Simulation summary

We ran AM05 on BiZrSc (I4/mmm) (remark: doubtful: it includes the strain energy of another functional's geometry) and found that its enthalpy of formation is -0.53 eV/atom.
We ran DFT-PBEsol on Ti2MoSiGe5 (C2) and found that its enthalpy of formation is -0.46 eV/atom.
When TlInSn2Bi2 (Cm) is calculated with DFT-r2SCAN (remark: doubtful: it includes the strain energy of another functional's geometry), the enthalpy of formation is 0.16 eV/atom.
When Sr3BiO6 (R-3) is calculated with DFT-PBEsol, the enthalpy of formation is -2.08 eV/atom.
When Ta3V2Ni (Cmmm) is calculated with MACE-MPA-0 (machine-learned potential), the enthalpy of formation is -0.07 eV/atom.
When Dy2SbO2 (I4/mmm) is calculated with DFT-PBEsol, the enthalpy of formation is -2.69 eV/atom.
When TiHf2S4Se2 (P3m1) is calculated with r2SCAN+D3(BJ), the enthalpy of formation is -1.65 eV/atom.
We ran DFT-PBEsol on Pt4In (Imma) and found that its enthalpy of formation is -0.23 eV/atom.
When Ni5PbSi (P4/mmm) is calculated with TM, the enthalpy of formation is -0.14 eV/atom.
We ran DFT-r2SCAN on GaCuBeTe3 (Cc) and found that its enthalpy of formation is -0.37 eV/atom.
We ran DFT-PBEsol on Cu2HPSe4 (P1) and found that its enthalpy of formation is -0.09 eV/atom.
When Mg2SrP2O8 (R3m) is calculated with DFT-r2SCAN, the enthalpy of formation is -2.78 eV/atom.
We ran MACE-MPA-0 (machine-learned potential) on Cu5Rh (P2/m) and found that its enthalpy of formation is 0.02 eV/atom.
We ran DFT-PBEsol on FeMn2PtNi4 (Pmmm) (remark: not the ground state; doubtful: it relaxed to a cell whose proportions differ from the given one's by over 8%) and found that its enthalpy of formation is -0.08 eV/atom.
We ran DFT-HSE06 on Sc2GeTe4 (C2/m) and found that its enthalpy of formation is -1.02 eV/atom.
When C8H7BrS2 (P-1) is calculated with DFT (LDA) (remark: doubtful: it includes the strain energy of another functional's geometry), the enthalpy of formation is 0.00 eV/atom.